DFT results

When Cu3O2F2 [P21/c] is calculated with r²SCAN, the magnetic moment per atom is 0.0 μB/atom.

We ran r²SCAN+rVV10 on Zr4GaC2 [P63/mmc] and found that its magnetic moment per atom is 0.0 μB/atom.

We ran r²SCAN+D4 on Bi₃O₂Se₃ [I4/mmm] and found that its magnetic moment per atom is 0.0 μB/atom.

When the Zr-Nb-Ni compound ZrNbNi₆ [P4/mmm] is calculated with r²SCAN, the magnetic moment per atom is 0.1 μB/atom.

When the Ti-Nb-In compound TiNb₄In [Cmmm] is calculated with PBEsol, the magnetic moment per atom is 0.0 μB/atom.

We ran r²SCANh on LiAg₇Zn₁₆Al₈O₃₂ [I4̄2m] and found that its magnetic moment per atom is 0.0 μB/atom.

We ran HSE06 on the magnesium scandium oxide MgSc₂O₄ [Fd3̄m] and found that its magnetic moment per atom is 0.0 μB/atom.

We ran r²SCAN on the scandium nitride Sc₃N₂ [C2/m] and found that its magnetic moment per atom is 0.0 μB/atom.

We ran r²SCAN on MgHf2N3 [C2/m] and found that its magnetic moment per atom is 0.0 μB/atom.

When the Ni-Rh compound Ni₅Rh₃ [Cmmm] is calculated with r²SCAN, the magnetic moment per atom is 0.9 μB/atom.

When Zr₃NbC₂N₂ [R3̄m] is calculated with r²SCAN, the magnetic moment per atom is 0.0 μB/atom.

When Ni6SiB2 [Immm] is calculated with PBEsol, the magnetic moment per atom is 0.0 μB/atom.

We ran r²SCAN on the scandium rhodium telluride Sc₇Rh₂Te₂ [Imm2] and found that its magnetic moment per atom is 0.0 μB/atom.

When the radium lanthanum oxide Ra₃LaO₄ [C2/m] is calculated with PBEsol, the magnetic moment per atom is 0.0 μB/atom.

When the Ir-Cu-Zn compound IrCuZn [C2/m] is calculated with r²SCAN, the magnetic moment per atom is 0.0 μB/atom.

We ran r²SCAN+rVV10 on the zinc manganese telluride ZnMnTe₂ [R3m] and found that its magnetic moment per atom is 0.0 μB/atom.

When wurtzite-stannite copper cadmium germanium sulfide is calculated with r²SCAN+rVV10, the magnetic moment per atom is 0.0 μB/atom.

We ran r²SCANh on Ti₁₆Sn₇O₄₆(CO₂) [C2/m] and found that its magnetic moment per atom is 0.0 μB/atom.

When monoclinic perovskite bismuth manganite [C2/c] is calculated with r²SCAN+U, the magnetic moment per atom is 0.8 μB/atom. Experiment gives it a saturation moment per atom of 0.72 μB (monoclinic perovskite).

We ran r²SCAN+rVV10 on La5Sb4S [R-3m] and found that its magnetic moment per atom is 0.0 μB/atom.

When Hg2CdTe2S [Cmc21] is calculated with r²SCAN+rVV10, the magnetic moment per atom is 0.0 μB/atom.

When the titanium tin oxide Ti₂SnO₆ [P3̄1m] is calculated with r²SCAN+U+rVV10, the magnetic moment per atom is 0.0 μB/atom.

When the La-Ni-Ga compound LaNi₂Ga₃ [P6/mmm] is calculated with r²SCAN, the magnetic moment per atom is 0.0 μB/atom.

We ran r²SCAN+U on the magnesium nickel manganese oxide MgNiMn₃O₈ [R3̄m] and found that its magnetic moment per atom is 0.5 μB/atom.

When Sr4Mg3Ga5 [P63/mmc] is calculated with r²SCAN+rVV10, the magnetic moment per atom is 0.0 μB/atom.

We ran r²SCAN on the gallium vanadium oxide Ga₂VO₄ [Imma] and found that its magnetic moment per atom is 0.0 μB/atom.

We ran HSE06 on YPO₄ (yttrium phosphate) [P2₁/c] and found that its magnetic moment per atom is 0.0 μB/atom.

When the cesium ytterbium chloride Cs₂YbCl₄ [I4/mmm] is calculated with r²SCAN+rVV10, the magnetic moment per atom is 0.0 μB/atom.

When the Nb-Pd-Al compound NbPd₆Al [P4/mmm] is calculated with r²SCAN, the magnetic moment per atom is 0.0 μB/atom.

We ran r²SCAN on the lithium cobalt nitride LiCoN [Pnma] and found that its magnetic moment per atom is 0.0 μB/atom.

When CdZn7S8 [F-43m] is calculated with r²SCAN, the magnetic moment per atom is 0.0 μB/atom.

We ran r²SCAN on the strontium silicide Sr₅Si₃ [I4/mcm] and found that its magnetic moment per atom is 0.0 μB/atom.